First-principles data

Q: What does r2SCAN+rVV10 give for one H2O molecule in amorphous GeSe (at one cell's lowest site, centred 1.11 Å from the nearest atom of the undisturbed glass, closest contact O to Ge 2.00 Å) (remark: not checked against measurements; a learned potential made the glass)?
A: The solution energy (from the free gas, negative if bound) is -0.49 eV and the zero-point correction to the solution energy is 0.07 eV.